| Formula | Symmetry | Method | Result |
|---|---|---|---|
| MgTe6O13 | R-3 | r2SCAN | single-axis rms displacement u_rms (Mg, 298 K) 0.088 Å; single-axis rms displacement u_rms (Te, 298 K) 0.088 Å; single-axis rms displacement u_rms (O, 298 K) 0.105 Å |
| Cs4ZrO4 | P21/c | r2SCAN+rVV10 | single-axis rms displacement u_rms (Cs, 298 K) 0.151 Å; single-axis rms displacement u_rms (Zr, 298 K) 0.118 Å; single-axis rms displacement u_rms (O, 298 K) 0.162 Å |
| ordered Rb0.5Li0.5NH2 | Pnma | r2SCAN+rVV10 | single-axis rms displacement u_rms (Rb, 298 K) 0.144 Å; single-axis rms displacement u_rms (Li, 298 K) 0.132 Å; single-axis rms displacement u_rms (N, 298 K) 0.137 Å; single-axis rms displacement u_rms (H, 298 K) 0.228 Å |
| MgCoTeO6 | P-31c | r2SCAN+U | single-axis rms displacement u_rms (Mg, 298 K) 0.077 Å; single-axis rms displacement u_rms (Co, 298 K) 0.057 Å; single-axis rms displacement u_rms (Te, 298 K) 0.056 Å; single-axis rms displacement u_rms (O, 298 K) 0.072 Å |
| Rb2CdCl2F2 | I4/mmm | r2SCAN+rVV10 | single-axis rms displacement u_rms (Rb, 298 K) 0.134 Å; single-axis rms displacement u_rms (Cd, 298 K) 0.103 Å; single-axis rms displacement u_rms (Cl, 298 K) 0.136 Å; single-axis rms displacement u_rms (F, 298 K) 0.142 Å |
| AgGa2AsSe2 | I-4m2 | r2SCAN+rVV10 | single-axis rms displacement u_rms (Ag, 298 K) 0.191 Å; single-axis rms displacement u_rms (Ga, 298 K) 0.105 Å; single-axis rms displacement u_rms (As, 298 K) 0.095 Å; single-axis rms displacement u_rms (Se, 298 K) 0.121 Å |
| SrZn2N2 | P-3m1 | r2SCAN | single-axis rms displacement u_rms (Sr, 298 K) 0.074 Å; single-axis rms displacement u_rms (Zn, 298 K) 0.080 Å; single-axis rms displacement u_rms (N, 298 K) 0.073 Å |
| Dy2Zn(SO4)2(TeO3)2 | P-1 | r2SCAN | single-axis rms displacement u_rms (Dy, 298 K) 0.079 Å; single-axis rms displacement u_rms (Zn, 298 K) 0.090 Å; single-axis rms displacement u_rms (Te, 298 K) 0.082 Å; single-axis rms displacement u_rms (S, 298 K) 0.083 Å; single-axis rms displacement u_rms (O, 298 K) 0.107 Å |
| KNH2SO3 | Pbcm | r2SCAN | single-axis rms displacement u_rms (K, 298 K) 0.148 Å; single-axis rms displacement u_rms (N, 298 K) 0.146 Å; single-axis rms displacement u_rms (H, 298 K) 0.207 Å; single-axis rms displacement u_rms (S, 298 K) 0.121 Å; single-axis rms displacement u_rms (O, 298 K) 0.159 Å |
| ilmenite NaSbO3 | - | r2SCAN | single-axis rms displacement u_rms (Na, 298 K) 0.108 Å; single-axis rms displacement u_rms (Sb, 298 K) 0.069 Å; single-axis rms displacement u_rms (O, 298 K) 0.087 Å |
| Co2P2O7 | P21/c | r2SCAN+U | single-axis rms displacement u_rms (Co, 298 K) 0.085 Å; single-axis rms displacement u_rms (P, 298 K) 0.068 Å; single-axis rms displacement u_rms (O, 298 K) 0.099 Å |
| cubic FeSe2 | - | r2SCAN | single-axis rms displacement u_rms (Fe, 298 K) 0.056 Å; single-axis rms displacement u_rms (Se, 298 K) 0.058 Å |
| Ba2YAlS5 | Cmc21 | r2SCAN+rVV10 | single-axis rms displacement u_rms (Ba, 298 K) 0.103 Å; single-axis rms displacement u_rms (Y, 298 K) 0.091 Å; single-axis rms displacement u_rms (Al, 298 K) 0.099 Å; single-axis rms displacement u_rms (S, 298 K) 0.101 Å |
| BaMgTe2 | Pnma | r2SCAN+rVV10 | single-axis rms displacement u_rms (Ba, 298 K) 0.120 Å; single-axis rms displacement u_rms (Mg, 298 K) 0.160 Å; single-axis rms displacement u_rms (Te, 298 K) 0.115 Å |
| InSiTe3 | P-31m | r2SCAN+rVV10 | single-axis rms displacement u_rms (In, 298 K) 0.137 Å; single-axis rms displacement u_rms (Si, 298 K) 0.115 Å; single-axis rms displacement u_rms (Te, 298 K) 0.121 Å |
| stranskiite (CuZn2(AsO4)2) | - | r2SCAN | single-axis rms displacement u_rms (Cu, 298 K) 0.087 Å; single-axis rms displacement u_rms (Zn, 298 K) 0.092 Å; single-axis rms displacement u_rms (As, 298 K) 0.076 Å; single-axis rms displacement u_rms (O, 298 K) 0.098 Å |
| Sr2GdSbO6 | P21/c | r2SCAN | single-axis rms displacement u_rms (Sr, 298 K) 0.087 Å; single-axis rms displacement u_rms (Gd, 298 K) 0.063 Å; single-axis rms displacement u_rms (Sb, 298 K) 0.053 Å; single-axis rms displacement u_rms (O, 298 K) 0.091 Å |
| RbP4N7 | Pnma | r2SCAN | single-axis rms displacement u_rms (Rb, 298 K) 0.101 Å; single-axis rms displacement u_rms (P, 298 K) 0.054 Å; single-axis rms displacement u_rms (N, 298 K) 0.073 Å |
| RbCr3S5 | C2/m | r2SCAN | single-axis rms displacement u_rms (Rb, 298 K) 0.125 Å; single-axis rms displacement u_rms (Cr, 298 K) 0.075 Å; single-axis rms displacement u_rms (S, 298 K) 0.080 Å |
| AlVW2O8 | P2/c | r2SCAN+U | single-axis rms displacement u_rms (Al, 298 K) 0.061 Å; single-axis rms displacement u_rms (V, 298 K) 0.056 Å; single-axis rms displacement u_rms (W, 298 K) 0.051 Å; single-axis rms displacement u_rms (O, 298 K) 0.068 Å |
| Na4P2S6 | C2/m | r2SCAN | single-axis rms displacement u_rms (Na, 298 K) 0.153 Å; single-axis rms displacement u_rms (P, 298 K) 0.104 Å; single-axis rms displacement u_rms (S, 298 K) 0.128 Å |
| Li3MnO4 | Pmn21 | r2SCAN+U | single-axis rms displacement u_rms (Li, 298 K) 0.112 Å; single-axis rms displacement u_rms (Mn, 298 K) 0.078 Å; single-axis rms displacement u_rms (O, 298 K) 0.095 Å |
| LaAlSe2 | Pm | r2SCAN | single-axis rms displacement u_rms (La, 298 K) 0.080 Å; single-axis rms displacement u_rms (Al, 298 K) 0.103 Å; single-axis rms displacement u_rms (Se, 298 K) 0.090 Å |
| K3BiO3 | I-43m | r2SCAN | single-axis rms displacement u_rms (K, 298 K) 0.136 Å; single-axis rms displacement u_rms (Bi, 298 K) 0.117 Å; single-axis rms displacement u_rms (O, 298 K) 0.128 Å |
| CdAs2O6 | P-31m | r2SCAN | single-axis rms displacement u_rms (Cd, 298 K) 0.078 Å; single-axis rms displacement u_rms (As, 298 K) 0.059 Å; single-axis rms displacement u_rms (O, 298 K) 0.073 Å |
| MgTiNi2Bi2 | I-42d | r2SCAN | single-axis rms displacement u_rms (Mg, 298 K) 0.094 Å; single-axis rms displacement u_rms (Ti, 298 K) 0.075 Å; single-axis rms displacement u_rms (Ni, 298 K) 0.079 Å; single-axis rms displacement u_rms (Bi, 298 K) 0.073 Å |
| Rb2Zr3OF12 | R-3m | r2SCAN | single-axis rms displacement u_rms (Rb, 298 K) 0.141 Å; single-axis rms displacement u_rms (Zr, 298 K) 0.071 Å; single-axis rms displacement u_rms (O, 298 K) 0.082 Å; single-axis rms displacement u_rms (F, 298 K) 0.107 Å |
| InAsS4 | I-4 | r2SCAN+rVV10 | single-axis rms displacement u_rms (In, 298 K) 0.123 Å; single-axis rms displacement u_rms (As, 298 K) 0.111 Å; single-axis rms displacement u_rms (S, 298 K) 0.135 Å |
| TlFeBr3 | Pnma | r2SCAN+U+rVV10 | single-axis rms displacement u_rms (Tl, 298 K) 0.167 Å; single-axis rms displacement u_rms (Fe, 298 K) 0.126 Å; single-axis rms displacement u_rms (Br, 298 K) 0.129 Å |
| glauberite (Na2Ca(SO4)2) | - | r2SCAN | single-axis rms displacement u_rms (Na, 298 K) 0.141 Å; single-axis rms displacement u_rms (Ca, 298 K) 0.098 Å; single-axis rms displacement u_rms (S, 298 K) 0.092 Å; single-axis rms displacement u_rms (O, 298 K) 0.125 Å |
| AgCuHgGeS4 | I-4 | r2SCAN | single-axis rms displacement u_rms (Ag, 298 K) 0.169 Å; single-axis rms displacement u_rms (Cu, 298 K) 0.139 Å; single-axis rms displacement u_rms (Hg, 298 K) 0.159 Å; single-axis rms displacement u_rms (Ge, 298 K) 0.095 Å; single-axis rms displacement u_rms (S, 298 K) 0.113 Å |
| Y3NS3 | Pnma | r2SCAN | single-axis rms displacement u_rms (Y, 298 K) 0.081 Å; single-axis rms displacement u_rms (N, 298 K) 0.080 Å; single-axis rms displacement u_rms (S, 298 K) 0.088 Å |